crystal & case & theory & remark & result \\
\hline
clean copper (111) surface & reaction Ru(EtCp)2 → C14H17Ru* + H* (by C-H scission; Ru(EtCp)2 = bis(ethylcyclopentadienyl)ruthenium) at a full inhibitor layer of benzenethiol (bound by PhSH → C6H5S* + ½ H2; 5.4 per nm²), less one molecule per cell,, 1.48 nm² cell & r²SCAN+rVV10 & an unconfirmed saddle; the inhibitors move aside, over an unknown barrier & TS bond length of the reacting C–H pair 1.83 Å; TS bond length of the reacting H–Cu pair 1.96 Å; TS bond length of the reacting C–Cu pair 2.23 Å \\
clean ruthenium (0001) surface & reaction Ru(EtCp)(NC4H4) → C11H12NRu* + H* (by C-H scission; Ru(EtCp)(NC4H4) = (ethylcyclopentadienyl)(pyrrolyl)ruthenium) at a full inhibitor layer of (dimethylamino)trimethylsilane (bound by SiMe3(NMe2) → SiC5H14N* + ½ H2; 1.9 per nm²), 1.57 nm² cell & r²SCAN+rVV10 & the inhibitors move aside, over an unknown barrier & TS bond length of the reacting C–H pair 1.43 Å; TS bond length of the reacting H–Ru pair 1.66 Å; TS bond length of the reacting C–Ru pair 2.14 Å \\